Calculated properties

| Compound | Space group | Case | Method | Result |
|---|---|---|---|---|
| Cl2HZr2 | No. 12 | - | optB86b-vdW | calculated density 4.71 g/cc; energy relative to competing phases 20 meV/atom; density of states at the Fermi energy 0.32 per eV per atom |
| MgP4SrZn4 | No. 11 | - | r²SCAN | ΔEf -0.64 eV/atom |
| AsBeHSr | No. 129 | - | r²SCAN | ΔEf -0.77 eV/atom |
| rhombohedral BiI3 | R-3 | - | r2SCAN+D4 | magnetic moment per atom 0.00 μ_B/atom |
| O3TeTl2 | No. 14 | - | HSE06 | calculated band gap 2.65 eV |
| L12 AlCu3 | - | - | r2SCAN, from the optical spectrum | Drude plasma energy ħω_p 9.02 eV |
| CPb2 | No. 136 | - | rev-vdW-DF2 | V/N 23.5 A^3/atom |
| LiS2Zr | No. 164 | - | PBEsol | ΔEf -1.63 eV/atom |
| FeP2 | No. 58 | temperature: 300, grain: 50 | Boltzmann equation in PET-OMat (on a structure that the potential relaxed and DFT didn't) | Λ50 at 300 K (phonon BTE, MLIP) 59.6 nm; direction-averaged κL for 50 nm grains at 300 K from the phonon BTE with an MLIP 29.4 W/m-K |
| AgC2N3 | No. 63 | - | optB86b-vdW | ΔEf 0.38 eV/atom |
| beta-AgGaO2 | - | - | r²SCAN | magnetic moment per atom 0.00 μ_B/atom |
| Li8Ca3MgF16 | P4/nmm | - | r²SCAN | volumetric heat capacity at 298 K in the harmonic approximation (r2SCAN) 3.34 MJ/(m³·K) |
| In2O7W2 | No. 2 | - | r²SCAN | calculated density 6.14 g/cc; energy relative to competing phases 81 meV/atom; crystal binding energy relative to isolated atoms 5.61 eV/atom |
| Ba2O6PoTi | No. 225 | - | HSE06 | calculated band gap 3.35 eV |
| AlKO4Ti | No. 82 | - | GW (G0W0@r2SCAN) | calculated band gap 7.31 eV |
| BaPSbZn | No. 44 | - | r²SCAN | calculated density 5.57 g/cc; energy relative to competing phases 45 meV/atom; crystal binding energy relative to isolated atoms 3.18 eV/atom; density of states at the Fermi energy 0.09 per eV per atom |
| Rh6PbAs4 | P-6m2 | - | r²SCAN | magnetic moment per atom 0.00 μ_B/atom |
| ordered CuSe0.75S0.25 | No. 215 | - | r²SCAN | V/N 19.4 A^3/atom |
| O15P3ReSi2 | No. 2 | - | r2SCAN+rVV10 | magnetic moment per atom 0.00 μ_B/atom |
| BeLaSi3Th | No. 69 | - | r2SCAN+rVV10 | ΔEf -0.70 eV/atom |
| NiAuZn | P4mm | - | r²SCAN | resistivity ρ at 300 K 7.7 μΩ-cm |
| Cr2MgO7 | No. 148 | - | r2SCAN+rVV10 | V/N 15.8 A^3/atom |
| GeNTi2 | No. 194 | - | r²SCAN | V/N 12.8 A^3/atom |
| H6N3Y | No. 161 | - | r²SCAN | V/N 10.3 A^3/atom |